Compound & Symmetry & Case & Theory & Result \\
\hline
HfTiPt$_{9}$In & I4/mmm & at 4 GPa & LDA (VWN) & density of states within about 0.4 eV of the Fermi level 0.407 states/eV per atom \\
ZrPt$_{3}$Se$_{5}$Te$_{3}$ & P3m1 & +1.5% shear strain between [11-20] and [1-100] & r2SCAN+rVV10 & density of states within about 0.4 eV of the Fermi level 0.294 states/eV per atom; energy relative to the unstrained cell 0.771 meV/atom; shear stress 0.723 GPa \\
Zr$_{2}$FeIr & P4/mmm & spins 120° spiral & PBEsol & density of states within about 0.4 eV of the Fermi level 0.750 states/eV per atom; largest spin moment on one atom 1.126 μB \\
AuSbAs & P2$_{1}$3 & at 4 GPa & WC & density of states within about 0.4 eV of the Fermi level 0.380 states/eV per atom \\
CsCl-type CoSi & Pm-3m & spins ferromagnetic & r2SCAN & density of states within about 0.4 eV of the Fermi level 0.480 states/eV per atom; spin polarisation near the Fermi level -58.60 %; largest spin moment on one atom 1.001 μB \\
YAg$_{7}$O$_{12}$ & Im$\bar{3}$ & - & r2SCAN & density of states within about 0.4 eV of the Fermi level 0.322 states/eV per atom \\
Fe5Sn7 & I4mm & - & MS-PBEl & density of states within about 0.4 eV of the Fermi level 0.592 states/eV per atom; spin polarisation near the Fermi level -16.66 %; largest spin moment on one atom 2.472 μB \\
Ni$_{2}$BC & P$\bar{1}$ & - & PBEsol & density of states within about 0.4 eV of the Fermi level 0.442 states/eV per atom; energy relative to the Amm2 order 1.001 meV/atom \\
AlCrRh$_{4}$Ga$_{2}$ & P4/mmm & at 9 GPa & PBEsol & density of states within about 0.4 eV of the Fermi level 0.537 states/eV per atom; largest spin moment on one atom 2.640 μB \\
Mo$_{3}$Pt$_{5}$ & Pbam & - & r2SCAN & density of states within about 0.4 eV of the Fermi level 0.978 states/eV per atom; energy relative to the P4/mmm structure 102.2 meV/atom \\
ZrIrCuAl & P4$_{2}$/mmc & - & PBEsol & density of states within about 0.4 eV of the Fermi level 0.466 states/eV per atom; energy relative to the F-43m order 74.95 meV/atom \\
LiMgAu8Zn2Ga4 & I4/mmm & - & LDA & density of states within about 0.4 eV of the Fermi level 0.274 states/eV per atom \\